Simulation summary

- Au migration along the Σ9 (221)[11̄0] symmetrical tilt grain boundary in fcc Cu: PBEsol (remark: the same calculation in r2SCAN missed its lab check) Em(Au_Cu–V_Cu) along [114̄] 0.93 eV, activation energy for migration of the Au interstitial or interstitialcy along [114̄] 0.87 eV